PET-OMAD-S (machine-learned potential) run on CaAl2Si2-type Cd2BaAs2 finished: lowest zone-center optical phonon frequency (negative if imaginary) = 56.11 cm⁻¹
PBE+U run on V2TmF11 (No. 140) finished: a = 8.593 angstrom, c-axis lattice parameter = 10.20 angstrom